low-density amorphous structure of InGaZnO4 at 4.75 grams per cubic centimetre, O atom (bonded to 3 In and 1 Ga; 2.75 Å from the defect) at an O vacancy holding one H (charge +1; as H on metal; the missing O was bonded to 3 In; nearest metals In at 2.0 Å, In at 2.2 Å, In at 2.3 Å, Ga at 3.2 Å and Zn at 3.6 Å) by LAK on r2SCAN geometries (remark: such values missed their lab check; a learned potential made the glass) -> oxygen-17 quadrupolar coupling C_Q -0.55 MHz